We ran r2SCAN+rVV10 on GeI2 [R-3m] and found that its band-gap shift per unit pressure is -67.0 meV/GPa, its computed V(dE_g/dV) is 1.15 eV, its computed direct-gap volume deformation potential a_V is 2.41 eV and its inverse volume compressibility is 17.2 GPa. When C8H8Ag2N6O11Zn [P-1] is calculated with r2SCAN+rVV10, the stiffness coefficient c45 is 2.2 GPa, the stiffness coefficient c46 is 3.0 GPa and the stiffness coefficient c56 is -0.5 GPa. We ran r2SCAN on Ca₃Ag₃AsP₂ [P6̄2m] and found that its incompressibility is 71 GPa. We ran r2SCAN on CrNiIr6 [P4/mmm] and found that its formation energy from the elements is -0.10 eV atom⁻¹.